DD-PBE0 on HSE06 geometries run on ordered Hf0.5Zr0.5O2 (No. 7), (Al_{Hf}–N_{O}) defect complex, polar orthorhombic phase, Hf and Zr in alternate (001) planes, charge +1, spin 1/2, on the O site with 2 Hf and 1 Zr at a mean 2.11 Å, about C1 symmetry, nucleus: O with 1 N at 1.40 Å, 1 Hf at 2.15 Å and 1 Zr at 2.29 Å, 1.4 Å from the atom with the most spin finished: isotropic part of the ¹⁷O hyperfine tensor = -7.33 MHz, ¹⁷O dipolar hyperfine coupling T (A∥ = a_iso + 2T) = -19.4 MHz, quadrupolar coupling constant χ of oxygen-17 = -11.6 MHz, net unpaired spin inside the atomic Voronoi polyhedron = 0.102 electrons
harmonic transition-state theory on optB88-vdW//rev-vdW-DF2 run on the reaction Ni(Me-amd)2* → Ni(Me-amd)* + Me-amd* on Al/Ni-terminated NiAl(110) precovered with 7.3 CH3 per nm², 1.64 nm² cell, Me-amd: N,N'-dimethylacetamidinate (remark: the same calculation in rev-vdW-DF2 missed its lab check on clean surfaces' barriers; the surface itself rearranges; a bond is so stretched that an adsorbate may be little more than its pieces; the layer rearranges into a higher form than its reference, and a lower one may exist; may be too fast, as any rise to the separated fragments isn't counted) finished: log10 kf(200 °C) in s⁻¹ = 11.2, log10 kf(300 °C) in s⁻¹ = 11.8, log10 kf(400 °C) in s⁻¹ = 12.3
r2SCAN on HSE06 geometries run on Ga1 N1, Au_{Ga}, charge +1, spin 3/2, about C3v symmetry, nucleus: Ga with 4 N at 1.94 to 1.96 Å, 3.23 Å from the atom with the most spin, mean of 3 alike finished: e²qQ/h for ⁶⁹Ga = 10.8 MHz, net unpaired spin inside the atomic Voronoi polyhedron = 0.002 electrons
r2SCAN+rVV10 on rev-vdW-DF2 geometries run on bare (0001) surface of θ-TaN ending in an Ta layer, ordered monolayer of the thiol C6H6S (R-SH → RS* + ½ H2, R = phenyl), 3.36 molecules per nm², 1 per cell (remark: this kind of calculation missed its lab check; such changes were mostly too negative; a ring has leant over, and binds through its carbons) finished: change in work function after coating (Δφ) = -2.02 eV
HSE06 on r2SCAN geometries run on non-crystalline In–Ga–Zn oxide with [In]:[Ga]:[Zn] = 1:4:1, O atom (bonded to 1 In, 1 Ga and 1 Zn at 1.86 to 2.11 Å), defect-free, quenched sample 8 (remark: such values missed their lab check; a learned potential made the glass) finished: oxygen-17 quadrupolar coupling C_Q = 4.37 MHz
G0W0@ωB97X-D3(BJ)//ωB97X-D3(BJ) run on gaseous (SiMe2OMe)2O, name: 1,3-dimethoxytetramethyldisiloxane (remark: not checked against measurements) finished: ionization energy of occupied level 21, counted from the highest, degenerate levels grouped = 22.1 eV, ionization energy of occupied level 22, counted from the highest, degenerate levels grouped = 22.3 eV, ionization energy of occupied level 23, counted from the highest, degenerate levels grouped = 22.9 eV, ionization energy of occupied level 24, counted from the highest, degenerate levels grouped = 30.1 eV, ionization energy of occupied level 25, counted from the highest, degenerate levels grouped = 31.2 eV
r2SCAN on r2SCAN+rVV10 geometries run on amorphous Al3O3N, reaction Al-N + NH3 → Al-NH2 + H-N of one molecule with one Al-N bond, at one 1.91 Å bond picked as typical, with the attacked Al bonded to 1 O and 3 N, and the leaving N to 4 Al at angles of 87°, 113° and 114° to the bond (remark: barely checked against measurements; a learned potential made the glass; other bonds change too; probably about 0.2 eV too low, to judge by coupled cluster on molecules; the search is unsure in glasses with a metal; includes the molecule's move from another atom, where it may react more easily; the attacked bond doesn't fully break) finished: ETS − E(lowest state of the molecule beside the bond) = 1.47 eV
rev-vdW-DF2 run on splitting of CHCHCC* into CHCC* + CH* on the mixed silicon/titanium-terminated Ti5Si3(0001) surface (remark: not checked against measurements; the program warned about an electronic state) finished: energy change of the surface reaction, each species adsorbed on its own = -0.74 eV
rev-vdW-DF2 run on bare Au(111), ordered monolayer of the sulfonic acid C12H26O3S (R-SO3H → RSO3* + ½ H2, R = dodecyl), 4.58 molecules per nm², 1 per cell (remark: this kind of calculation missed its lab check; such changes were mostly too negative; without the herringbone reconstruction) finished: change in work function after coating (Δφ) = -1.46 eV
r2SCAN+rVV10 run on O/RuAl(110) with 4.0 O atoms nm⁻² adsorbed on the originally clean surface, reaction O(g) → O(surface), 1.00 nm² cell (remark: this method missed its lab check; a rebuilt layer, which a real surface needn't reach; r2SCAN+rVV10's magnetism here may be an artefact) finished: cumulative average reaction energy up to this coverage, starting from zero = -6.62 eV
r2SCAN ΔSCF on r2SCAN+rVV10 geometries run on clean TiN(100), N atom (in C4H12HfN2; bonded to 2 C and Hf) of the adsorbed product of the step Hf(NMe2)3* → Hf(NMe2)2* + NMe2* (earlier: Hf(NMe2)4 dissociates at its bond to NMe2), coverage 0.86 per nm² (remark: not checked against measurements; the program warned about the relaxation's electronic state; the product may have lower forms; the hole is probably overscreened in this small cell) finished: work-function-corrected N 1s BE shift (adsorbate-free surface Φ added) relative to N bonded to 2 C and Hf in gas-phase TDMAHf = -1.77 eV, final-state (screening) part of the N 1s shift (relative to N bonded to 2 C and Hf in gaseous Hf(NMe2)4, after adding the adsorbate-free surface's work function) = -1.77 eV
RPBE//rev-vdW-DF2 run on the reaction CH3* → CH2* + H* on Si-terminated NbSi2(10-12) precovered with 7.8 CH3 per nm², 1.53 nm² cell (remark: not checked against measurements; the surface itself rearranges; the layer rearranges into a higher form than its reference, and a lower one may exist; an adsorbed state may be short-lived; may include a further rebuilding of the surface) finished: energy change of the surface reaction, each species adsorbed on its own = -0.04 eV